DFT results

ScTi3C3N (P4/nmm) by r2SCAN => formation energy -1.25 eV per atom
Be3WN4 (Pnma) by r2SCAN => formation energy -0.96 eV per atom
trigonal Al2CaC2 (P-3m1) by r2SCAN => formation energy -0.36 eV per atom
leiteite zinc metaarsenite by r2SCAN+rVV10 => formation energy -1.44 eV per atom
monoclinic ordered CdSnSb0.5As1.5 (C2) by r2SCAN+rVV10 => formation energy -0.14 eV per atom
cubic PtNiBa2O6 (Fm-3m) by r2SCAN+U => formation energy -1.79 eV per atom
rhombohedral SnCa2Br6 (R-3m) by r2SCAN+rVV10 => formation energy -1.79 eV per atom
orthorhombic iron diselenide (Pbca) by r2SCAN+rVV10 => formation energy -0.32 eV per atom [measured: FeSe2 (phase not stated): formation enthalpy = -108.7 kJ/mol (298.15 K, derived from measured decomposition enthalpy at 857 K, decomposition calorimetry)]
Cu2Al2Te3Se (C2) by HSE06 => formation energy -0.58 eV per atom
tetragonal ZnTi5Sb2 (I4/mcm) by r2SCAN+rVV10 => formation energy -0.52 eV per atom
La47NbAl16 (I4/mmm), no spin by r2SCAN => formation energy -0.20 eV per atom
orthorhombic Zr3C2 (Fddd) by r2SCAN => formation energy -0.89 eV per atom
orthorhombic MoTa2Si6 (C222) by r2SCAN+rVV10 => formation energy -0.46 eV per atom
orthorhombic Cu2Ni4Te3O12 (P21212) by r2SCAN+U => formation energy -1.12 eV per atom
tetragonal In2TlKSe4 (P4/mcc) by r2SCAN+rVV10 => formation energy -0.89 eV per atom
trigonal Sn2Lu2S5 (P-3m1) by HSE06+D3 => formation energy -1.40 eV per atom